First-principles data

tetragonal Ru2SrP2 (No. 139) | DFT (LDA) | formation energy: -1.0 eV/atom
cubic PdCuSc2 (No. 225), on the lattice of Sc2PtPd | DFT (r2SCAN) | lowest optical phonon at the zone centre (negative if imaginary): 72.62 cm⁻¹ | electron-phonon coupling constant λ: 0.447 | electrons' mean free path at 300 K: 5.064 nm
tetragonal Ag2KSbSe4 (No. 121) | DFT (LDA) | density of states within about 0.2 eV of the Fermi level: 0.034 states/eV per atom
TaPt4 (I4/m) | DFT (r2SCAN) (remark: without LO-TO splitting) | highest zone-center phonon frequency: 152 cm-1
triclinic Nb5TaZr2O12 (No. 1) | r2SCAN+D3(BJ)-ATM | mean electronic relative permittivity: 6.347 | long-wavelength refractive index (mean over directions): 2.519
orthorhombic Pt4La4Sb3As (No. 44) | DFT (r2SCAN) | highest zone-centre vibration of the computed cell: 203.3 cm⁻¹
tetragonal Zn4SnSe5 (No. 119) | hybrid DFT (HSE06) (remark: doubtful: two programs disagree under PBEsol) | lowest optical phonon at the zone centre (negative if imaginary): -30.13 cm⁻¹
rhombohedral InNaO2 (No. 166) | DFT (LDA) | volume: 12 Å³/atom
monoclinic Pb6S3SeTe2 (No. 12), +3.6% shear strain between [010] and [100] | hybrid DFT (HSE06) (remark: without LO-TO splitting) | highest zone-center phonon frequency: 193 cm-1
orthorhombic Al3InP3As (No. 25), at 1.5 GPa | MACE-MPA-0 (machine-learned potential) | volume: 22 Å³/atom
monoclinic NaHS (No. 5) | WC | theoretical smallest direct gap: 3.249 eV
tetragonal ZnNiLaGe2 (No. 119) | AM05 | volume: 18 Å³/atom
trigonal Mn2SrSb2 (No. 164), +2% biaxial strain in the (0001) plane | AM05 (remark: not the ground state) | net magnetic moment: 1.5 μB/atom
trigonal In2Au2Sb (No. 164), -1.5% uniaxial strain along [11-20] | DFT-PBEsol (remark: doubtful: the k-mesh, or the interpolation on it, may be too coarse) | uniaxial stress, positive in tension: 0.118 GPa
β-PbO (Pbcm), +1% biaxial strain in the (100) plane, other dimensions held | r2SCAN+rVV10 | energy relative to the unstrained cell: 1.308 meV/atom | mean in-plane stress, positive in tension: 1.066 GPa
Sr8SbAs3 (Amm2) | DFT-PBEsol | formation energy: -0.9 eV/atom
tetragonal NiMg (No. 123) | hybrid DFT (HSE06) (remark: without LO-TO splitting) | highest zone-center phonon frequency: 280 cm-1
orthorhombic Sn2Ni3Cu3 (No. 69), -3% biaxial strain in the (100) plane | HISS+SOC | density of states within about 0.2 eV of the Fermi level: 0.352 states/eV per atom | energy relative to the unstrained cell: 4.090 meV/atom | mean in-plane stress, positive in tension: -1.577 GPa
tetragonal In3CuPd4 (No. 123), on the lattice of Pd4CuAl3 | hybrid DFT (HSE06) | density of states within about 0.2 eV of the Fermi level: 0.252 states/eV per atom
monoclinic Zn2HgCdTeSe3 (No. 8) | DFT (r2SCAN) | mean electron effective mass: 0.07 m_e
orthorhombic Al4P3As (No. 38) | mBJ | mean electron effective mass: 0.35 m_e
Na2GeN2 (I4/mmm) | DFT (LDA) | mean electron effective mass: 0.28 m_e
rhombohedral TaScP2 (No. 166) | DFT-PBEsol (remark: without LO-TO splitting) | highest zone-center phonon frequency: 375 cm-1
FrRb3Te2 (P-4m2) | HSE03 | volume: 55 Å³/atom
rhombohedral Zn4CdS5 (No. 160) | PET-OMat-S (machine-learned potential) | shear modulus (Hill average): 29.39 GPa | Young's modulus (Hill average): 76.61 GPa | elastic constant C11: 104.5 GPa | elastic constant C12: 47.33 GPa | elastic constant C13: 38.49 GPa | elastic constant C33: 126.9 GPa
trigonal Fe2SrO6 (No. 162) | LDA+U (remark: not the ground state) | largest spin moment on one atom: 2.932 μB
tetragonal AuCuCs2Cl6 (No. 139) | DFT (r2SCAN) | formation energy: -1.3 eV/atom
monoclinic PbCdCu2S2Se2 (No. 5) | DFT (r2SCAN) | shortest distance from Se to its first shell of neighbours: 2.444 Å | longest distance from Se to its first shell of neighbours: 2.704 Å
trigonal AgLaCs2I6 (No. 164) | vdW-DF3-opt1 | mean electron effective mass: 0.57 m_e
2H-VS2 | r2SCAN+D3(BJ)+SOC | density of states within about 0.2 eV of the Fermi level: 0.165 states/eV per atom | largest spin moment on one atom: 0.997 μB | largest orbital moment on one atom, in size: 0.007 μB
cubic NbCuF6 (No. 225) | SevenNet-l3i5+D3(BJ) (machine-learned potential) | longitudinal speed of sound in a polycrystal: 4.254 km/s | transverse speed of sound in a polycrystal: 1.961 km/s | elastic Debye temperature: 254.7 K
tetragonal In3BP4 (No. 115) | TM | theoretical smallest direct gap: 0.306 eV